Formula & Case & Functional & Distance from the Cd atom to its nearest neighbour, Si (charge +4) [Å] & Displacement of the Cd atom from the lattice site (charge +4) [Å] & Distance from the Cd atom to its nearest neighbour, Si (charge +3) [Å] & Displacement of the Cd atom from the lattice site (charge +3) [Å] & Distance from the Cd atom to its nearest neighbour, Si (charge +2) [Å] & Displacement of the Cd atom from the lattice site (charge +2) [Å] \\
\hline
3C-carborundum & cadmium at the carbon position & DD-RSH-CAM & 2.42 & 0.01 & 2.37 & 0.35 & 2.37 & 0.41 \\